Computed values

Within RPBE, the (10-14) facet of CdSnBiSb [R3m] is found to have a surface energy of 0.17 J/m².